First-principles data

r2SCAN predicts that β-BeCl2 has a Pugh's ratio B/G of 1.13, a P-wave velocity V_P of 3.30 km/s, a v_t of 2.11 km/s, an average sound speed v_avg of 2.32 km/s, a characteristic Debye temperature Θ of 246 K and a minimum lattice thermal conductivity of 0.53 W m⁻¹ K⁻¹. r2SCAN gives TiO(SO4)·H2O [P212121] a Pugh's ratio B/G of 1.28, a P-wave velocity V_P of 5.11 km/s, a v_t of 3.16 km/s, an average sound speed v_avg of 3.48 km/s, a characteristic Debye temperature Θ of 469 K and a minimum lattice thermal conductivity of 1.3 W m⁻¹ K⁻¹.